## Cu₈Bi₂₂YGdO₄₈ (space group P1, triclinic)
r2SCAN+U results
remark: the magnetic order is undecided
largest local moment: 6.85 Bohr magnetons

## Sn₇Co₁₆Fe₈P (space group Fm-3m, cubic)
DFT-r2SCAN results
compression modulus: 184 GPa

## ordered SrZr₀.₅Ti₀.₅N₂ (space group P4mm, tetragonal), (110) face
DFT-r2SCAN results
surface formation energy: 1.42 J m-2

## Ta2Si3As (space group P4/nmm)
DFT-r2SCAN results
formation energy: -0.45 eV/atom

## CaLaLuHfO6 (space group Pc), (112) surface
DFT-r2SCAN results
surface formation energy: 1.35 J m-2

## WAcO₄ (space group Cmcm, orthorhombic)
DFT-r2SCAN results
volume per atom: 14.1 Å3/atom

## Ba₅Sb₂O₂ (space group P4/mmm, tetragonal)
r2SCAN+rVV10 results
total magnetic moment per atom: 0.00 μB/atom

## ordered AlSb₀.₇₅As₀.₂₅ (space group P-43m, cubic)
r2SCAN+rVV10 results
shear modulus G: 35 GPa
Young's modulus (Y): 87 GPa